Computed values

| crystal | space group | system | theory | remark | isotropic hyperfine coupling constant of ¹⁷⁷Hf [MHz] | ¹⁷⁷Hf anisotropic hyperfine parameter b (A∥ = a + 2b) [MHz] |
|---|---|---|---|---|---|---|
| monoclinic HfO2 | #14 | Lu_Hf–F_O, charge -1, spin 1/2, on the O site with 3 Hf at a mean 2.08 Å, about C1 symmetry, nucleus: Hf with 7 O at 2.04 to 2.24 Å, 3.53 Å from the atom with the most spin | DD-PBE0 on HSE06 geometries | hardly checked against measurements for such a metal; the orbital term is left out, and may be large; the isotropic part lacks core polarization | 12.3 | -0.35 |